formula; case; theory; remark; electric quadrupole coupling constant C_Q of the O-17 nucleus [MHz]; η_Q
reduced-density amorphous InGaZnO4 (ρ = 5.53 g cm⁻³); "O atom (bonded to 1 In, 1 Ga and 1 Zn; 3.24 Å from the defect) at interstitial H (charge -1; as a hydroxyl; nearest metals Ga at 2.4 Å, Ga at 2.5 Å, Zn at 2.5 Å, Zn at 2.7 Å and In at 2.9 Å)"; r2SCAN; "such values missed their lab check; a learned potential made the glass; metals trap two of the electrons, and in HSE06 such forms are almost never as stable as charge +1; includes a lasting rearrangement of the glass"; 5.07; 0.39